{"formula": "ErNiSn", "sg": "Pnma", "xc": "DFT-r2SCAN", "5d-projected local density of states at the Fermi level per eV per erbium atom": 0.53, "3d-projected local density of states at the Fermi level per eV per nickel atom": 0.48, "5s-projected local density of states at the Fermi level per eV per tin atom": 0.020, "5p-projected local density of states at the Fermi level per eV per tin atom": 0.36}